{"formula": "NiPuF6", "sg": "R-3", "xc": "r2SCAN+U shifted to the HSE06 gap", "direct absorption onset at α = 1 μm⁻¹ [eV]": 3.82, "computed offset of the absorption onset above the band gap [eV]": 0.25, "direct absorption onset at α = 10 μm⁻¹ [eV]": 5.16, "coefficient of direct absorption for 589 nm light [per μm]": 0.00, "ideal solar conversion efficiency of a 0.5 micron thick PV cell without phonon-assisted absorption [%]": 0.2}
{"formula": "anhydrous copper nitroprusside (CuFe(NO)(CN)5)", "xc": "r2SCAN meta-GGA", "mean Bader atomic volume of copper [Å³]": 9.7, "mean Bader atomic volume of iron [Å³]": 7.5, "mean Bader atomic volume of carbon [Å³]": 10.8, "mean Bader atomic volume of oxygen [Å³]": 15.7, "mean Bader atomic volume of nitrogen [Å³]": 18.5}